CrVW2O8 in Cmmm by r²SCAN+U fit to orders => magnon stiffness by total-energy mapping analysis 101 meV Å²